Task: estimate the r²SCAN result for Sr2AlO3F [No. 129].
Answer: electron Frohlich coupling 2.71, electron polaron binding 172 meV, electron polaron mass 0.97 m_e, hole Frohlich coupling 4.90, hole polaron binding 318 meV and mean longitudinal polar phonon 61 meV